At the r2SCAN level, Sc<sub>3</sub>Co (space group No. 19) shows a Fermi-level DOS projected onto Sc 3d orbitals (per eV per Sc atom) of 0.87 and a Fermi-level DOS projected onto Co 3d orbitals (per eV per Co atom) of 0.36.
At the r2SCAN level, BaRhIrAs<sub>2</sub> (space group No. 119) shows a Fermi-level DOS projected onto Ba 5d orbitals (per eV per Ba atom) of 0.70, a Fermi-level DOS projected onto Rh 4d orbitals (per eV per Rh atom) of 0.44, a Fermi-level DOS projected onto Ir 5d orbitals (per eV per Ir atom) of 0.46, a Fermi-level DOS projected onto As 4s orbitals (per eV per As atom) of 0.038 and a Fermi-level DOS projected onto As 4p orbitals (per eV per As atom) of 0.34.